Crystal & Symmetry & Case & Theory & Result & observed \\
\hline
monoclinic LuO₈ScTa₂ & P2 & ε_[001] = -2%, uniaxial & DFT-PBEsol & lattice constant a 4.933 Å; lattice constant b 5.696 Å; lattice constant c 5.043 Å; density 8.324 g/cm³; mean distance to the nearest neighbour 1.956 Å; shortest distance from O to its first shell of neighbours 1.891 Å & - \\
ilmenite-type MnGeO3 & R-3 & -2% uniaxial strain along [0001] & DFT-PBEsol & lattice constant a 5.047 Å; lattice constant c 14.09 Å; density 5.628 g/cm³; mean distance to the nearest neighbour 1.925 Å; shortest distance from O to its first shell of neighbours 1.890 Å; longest distance from O to its first shell of neighbours 2.067 Å & unstrained MnGeO3 (ilmenite, R-3): a = 5.015, c = 14.331 Å; unstrained MnGeO3 (orthopyroxene (enstatite type), Pbca): density = 4.777 g/cm³ (X-ray lattice constants) \\
ordered InTe₀.₂₅Se₀.₂₅S₀.₅ & - & two-dimensional (2D) nanosheet & DFT-PBE & lattice constant a 4.083 Å; lattice constant b 7.033 Å; mean distance to the nearest neighbour 2.615 Å; height between the outermost atoms 5.646 Å & - \\
trigonal BaF₆FeNa & P3̄1c & - & PBE+U & lattice constant a 5.698 Å; lattice constant c 10.83 Å & - \\